Computed values

| crystal | symmetry | method | formation enthalpy [eV atom⁻¹] |
|---|---|---|---|
| Sc2ZrS4 | P4/mmm, tetragonal | r2SCAN meta-GGA | -1.99 |
| BaPd5P3 | Cmcm | r2SCAN meta-GGA | -0.74 |